First-principles data

[transition-state theory on ωB97M-V//r2SCAN+rVV10] HfO2(-111) (monoclinic, hydroxylated, terminal OH 2.3/nm², bridging OH 2.3/nm²), MoO2Cl2 adsorbed on a full inhibitor layer of butanethiol (bound by BuSH + OH* → C4H9S* + H2O; 3.8 per nm²), 1.31 nm² surface unit cell (remark: not checked against measurements; with estimated vibrations): Arrhenius activation energy E_a,des for desorption of the intact molecule, T = 400 °C = 1.09 eV, log10 of the molecular desorption rate constant in s⁻¹ at 250 °C = 6.6, log10 of the molecular desorption rate constant in s⁻¹ at 400 °C = 8.9, log10 of the molecular desorption rate constant in s⁻¹ at 550 °C = 10.4